Calculated properties

DFT (r2SCAN) predicts that Mg2Ni4Si3 (space group Cmce, #64) has a resistivity times mean free path along worst axis of 17.3 ×10⁻¹⁶ Ω m².
DFT (r2SCAN) gives hcp Au (space group P63/mmc) a resistivity times mean free path along worst axis of 8.81 ×10⁻¹⁶ Ω m².
DFT (r2SCAN) predicts that La5Pd2Al (space group I4/mcm, #140) has a resistivity times mean free path along worst axis of 48.2 ×10⁻¹⁶ Ω m².
DFT (r2SCAN) gives La8CoRh2 (space group C2/m, #12) a resistivity times mean free path along worst axis of 32.5 ×10⁻¹⁶ Ω m² and a spin polarisation of current of -24 %.